DFT results

Q: What does r2SCAN give for the neutral Ag_Zn defect (site 3 of 3) in intermetallic Sr2AgZn4Ga3 [P-4m2] (30-atom supercell, referenced to the pure elements)?
A: The formation energy is 0.20 eV.